First-principles data

When CuO in Cmce (started as Cmc21) is calculated with LDA (remark: doubtful: it includes the strain energy of another functional's geometry), the ΔE relative to Cmce is 6.01 meV per atom.
When CSe2 in P-3m1 is calculated with SOGGA11 (remark: doubtful: it includes the strain energy of another functional's geometry), the ΔE relative to Cmce is 614.9 meV per atom.
We ran MACE-MPA-0 (machine-learned potential) on FeSi2 in I4/mmm and found that its ΔE relative to Cmce is 190.3 meV per atom.